tetragonal Li₂KSeCl (#107) was studied in PBEsol (remark: without LO-TO splitting), where its highest Γ-point phonon frequency equals 415 cm-1.

Within PBEsol, MgCo2In (Fm-3m) is found to have a C44 of 106.6 GPa, a ν_VRH of 0.260, a longitudinal sound velocity vl (polycrystalline) of 5.546 km s⁻¹, a shear sound speed (polycrystalline) of 3.156 km s⁻¹ and a θD from elastic constants of 435.8 K.

rhombohedral LaCa₂C₂ (#166) was studied in rVV10 (remark: without LO-TO splitting), where its highest Γ-point phonon frequency equals 372 cm-1.

monoclinic Be₂Si₂As₃P (#5) was studied in r2SCAN, where its static εr equals 10.4.

Within PBEsol, Hg2InAlF4 (P1) (remark: doubtful) is found to have an orientationally averaged electronic relative permittivity εr,∞ of 8.455 and a mean long-wavelength refractive index of 2.908.

Within MACE-MPA-0 (machine-learned potential), Pt8Pd3Au (C2/m) is found to have a shear sound speed (polycrystalline) of 1.702 km s⁻¹ and a θD from elastic constants of 228.3 K.

Within HSE06, cubic ordered Zr₃In₀.₅Ga₀.₅ (#200) is found to have an average volume per atom of 21.6 Å³ per atom.

Within PBEsol, tetragonal Ag₄ScHf₃ (#107) (remark: without LO-TO splitting) is found to have a highest Γ-point phonon frequency of 235 cm-1.

orthorhombic AgYCaSe₃ (#63) was studied in PBEsol (remark: without LO-TO splitting), where its highest Γ-point phonon frequency equals 205 cm-1.

CsAg3Br4 (Pm-3m) was studied in WC, where its me* equals 0.21 m₀.

Within AM05, orthorhombic GaAg₃Ba₂ (#25) is found to have a N(E) within ~0.2 eV of EF of 0.591 states/eV per atom.

Within PBEsol, monoclinic SrLiNaBr₄ (#8) (under 2 GPa) is found to have an average volume per atom of 27.0 Å³ per atom.

Within PBEsol, monoclinic SnAg₄Ni (#12) is found to have an average volume per atom of 16.5 Å³ per atom.

Within LDA, orthorhombic Pb₃MgS₂Se₂ (#25) (remark: doubtful: it includes the strain energy of another functional's geometry) is found to have a heat of formation of -0.71 eV atom⁻¹.

Within PET-OMat-S (machine-learned potential), tetragonal GaAlRh₃Fe (#139) is found to have an average volume per atom of 13.7 Å³ per atom.

Within PBEsol, rhombohedral Zn₆CdTe₇ (#160) is found to have an average volume per atom of 28.8 Å³ per atom.

Within PET-OMat-S (machine-learned potential), rhombohedral InYSe₂ (#160) is found to have a heat of formation of -1.31 eV atom⁻¹.

Within r2SCAN, NiCu3 (P4/mmm) is found to have a basal-plane resistivity scaling figure of merit (ρ0λ) of 6.600 10⁻¹⁶ Ω m², an out-of-plane (c-axis) ρλ product of 8.408 10⁻¹⁶ Ω m² and a total-energy difference E − E_I4/mmm of 0.24 meV per atom.

Within r2SCAN, 2H delafossite CuYO₂ (ε = +1.6% along [0001], all other strain components zero) is found to have a lowest zone-center optical phonon frequency (negative if imaginary) of 44.80 cm-1, an orientationally averaged electronic relative permittivity εr,∞ of 4.597, a mean long-wavelength refractive index of 2.144 and a birefringence (ne − no) of -0.141.

Within HSE06+D3, cubic silicon tetrafluoride (#217) (remark: without LO-TO splitting) is found to have a highest Γ-point phonon frequency of 987 cm-1.

monoclinic Bi₄Y₄Gd₃La (#12) was studied in PBEsol, where its heat of formation equals -0.72 eV atom⁻¹.

monoclinic VAlCs₂Te₄ (#5) was studied in r2SCAN (remark: doubtful), where its me* equals 2.19 m₀.

Within HSE06, BaNiO3 (Pm-3m) is found to have a calculated E_gap of 0.00 eV.

Within r2SCAN+D3(BJ), rhombohedral Sb₂S₂Se (#166) ((0001) in-plane biaxial strain of -0.75%) is found to have an average volume per atom of 25.0 Å³ per atom.